First-principles data

a monoclinic InTaO4(110)/orthorhombic YAlO3(100) junction was studied in r2SCAN+rVV10, where its work of separation equals 1.65 J/m², its shortest distance across equals 2.15 Å and its interface dipole equals 1.03 eV.

Within r2SCAN with HSE06 band edges, crystalline HfTl on amorphous Al2O3 with 2 O/nm² between them (remark: a learned potential made the glass; doubtful) is found to have a hole barrier of 4.362 eV.

Within HSE06+SOC, In0.0625Al0.9375Sb/InAs0.9375Sb0.0625 on GaSb(001) is found to have an electron barrier from the first layer into the second of -1.385 eV, a hole barrier from the first layer into the second of 0.191 eV, a calculated first layer's gap of 1.402 eV and a calculated second layer's gap of 0.208 eV.

2L-Li2WSe4 was studied in r2SCAN+rVV10 (remark: this method failed a lab check: work of separation), where its work of separation equals 0.208 J/m².

Within r2SCAN+rVV10 with HSE06 band edges, the tetragonal InGaP2(112) [zincblende (110)]/monoclinic SrNb2O6(010) heterojunction is found to have a valence offset (film less substrate) of 3.31 eV and a conduction offset (film less substrate) of 0.58 eV.

the Nb(110)/CuAlO2(01−12) interface was studied in r2SCAN+rVV10 with HSE06 band edges, where its electron barrier equals 1.93 eV.

a tetragonal MgH2(100)/fluorite CaF2(110) junction was studied in r2SCAN+rVV10, where its work of separation equals 0.58 J/m², its shortest distance across equals 1.98 Å and its interface dipole equals 2.45 eV.

Within HSE06+SOC, the junction between AlAs0.0625P0.6875Sb0.25 and Ge, strained to GaAs (110) (remark: this method failed a lab check: barrier for electrons) is found to have an electron barrier from the first layer into the second of 0.223 eV.